DFT results

1. MgLa2HfO6 [C2/m]: DFT-r2SCAN average Hf-site bond length (6 nearest neighbors) 2.072 angstrom
2. HfTeS4 [C2/m]: HSE06+D3 average Hf-site bond length (6 nearest neighbors) 2.546 angstrom
3. BaHfAs2O8 [C2/m]: DFT-HSE06 average Hf-site bond length (6 nearest neighbors) 2.056 angstrom
4. Tl2HfBr6 [C2/m]: DFT-HSE06 average Hf-site bond length (6 nearest neighbors) 2.615 angstrom
5. Hf3S5Se [Cm]: r2SCAN+D3(BJ) average Hf-site bond length (6 nearest neighbors) 2.562 angstrom
6. ordered HfTa0.5Nb0.5C2 [P2/m]: DFT-r2SCAN average Hf-site bond length (6 nearest neighbors) 2.300 angstrom